Computed values

Compound & Case & Method & Remark & Bader charge of H [e] & Rough partial volume of H [Å³] & Largest displacement of a host atom (one of Ta) [Å] \\
\hline
an extra H atom in amorphous Ta75Si25 & in one cell, at the most stable site, with nearby atoms Ta 1.99, Ta 2.02, Ta 2.07, Ta 2.11 Å away & r2SCAN & a learned potential made the glass & -0.63 & 1.7 & 0.07 \\